α-cristobalite SiO2(101) slab with 4.9 Si-H terminations per nm² of surface, reaction Si-H* + MoOCl4 → Si-(MoOCl4·H)*, A = 1.63 nm², P = 10 Pa / transition-state theory on rev-vdW-DF2//r2SCAN+rVV10 (remark: this method missed its lab check on sticking probabilities; the product can fall back, so it assumes a further step that takes 1 s; with estimated vibrations) / log10 of the net rate per site in s⁻¹, ignoring competing reactions (150 °C) -11.8 / log10 of the net rate per site in s⁻¹, ignoring competing reactions (250 °C) -10.7 / log10 of the net rate per site in s⁻¹, ignoring competing reactions (350 °C) -11.1 / log10 of the net rate per site in s⁻¹, ignoring competing reactions (450 °C) -11.5